First-principles data

When trigonal InSiAsO₆ in P312 is calculated with DD-r2SCANH with spin-orbit coupling, the computed VBM–CBM gap is 6.1 eV.
When monoclinic W₃SbSe₅ in Cm is calculated with r2SCAN+rVV10, the V/N is 21 Å³ per atom.